Computed values

r2SCAN run on V2Zn5In (space group C222, No. 21) finished: magnetization M = 0.6 μ_B/atom